PET-MAD-S 1.6 (machine-learned potential) gives V2Al [Cmcm] (biaxially strained by +1% in the (010) plane) (remark: without LO-TO splitting) a highest-frequency Γ mode without LO–TO splitting of 391 cm⁻¹.
DFT (r2SCAN) predicts that AlVO4 [Cmcm] (remark: without LO-TO splitting) has a highest-frequency Γ mode without LO–TO splitting of 998 cm⁻¹.
BEEF-vdW predicts that RbCd4P2As [R-3m] (ε_biax = +1.5% in the (0001) plane, all other strains zero) (remark: without LO-TO splitting) has a highest-frequency Γ mode without LO–TO splitting of 250 cm⁻¹.
hybrid DFT (HSE06) predicts that Mo2CoB2 [Immm] (remark: without LO-TO splitting) has a highest-frequency Γ mode without LO–TO splitting of 644 cm⁻¹.
DFT (r2SCAN) gives AuAgPb4 [P4/mmm] (remark: without LO-TO splitting) a highest-frequency Γ mode without LO–TO splitting of 105 cm⁻¹.
DFT (PBEsol) predicts that LiAg2SbS4 [I-4] (-0.5% uniaxial strain along [110]) (remark: without LO-TO splitting) has a highest-frequency Γ mode without LO–TO splitting of 368 cm⁻¹.
r2SCAN+D3(BJ)-ATM gives SrAs2O6 [C2/m] (using the SrV2O6 cell parameters) (remark: without LO-TO splitting) a highest-frequency Γ mode without LO–TO splitting of 807 cm⁻¹.
hybrid DFT (HSE06) predicts that Cd5SSe3Te [R3m] (under an applied pressure of 2 GPa) (remark: without LO-TO splitting) has a highest-frequency Γ mode without LO–TO splitting of 289 cm⁻¹.